First-principles data

- TiSnO4 (space group Pnc2): HSE06, on the structure from r²SCAN optical dielectric constant ε∞ calculated with HSE06 4.70
- RuPS (space group P2₁/c): HSE06, on the structure from r²SCAN+rVV10 optical dielectric constant ε∞ calculated with HSE06 12.69
- Cs₂LiTaO₄ (space group Pca2₁): HSE06, on the structure from r²SCANh optical dielectric constant ε∞ calculated with HSE06 2.90
- HfGeS₃ (space group R3c): HSE06, on the structure from r²SCAN+rVV10 optical dielectric constant ε∞ calculated with HSE06 10.18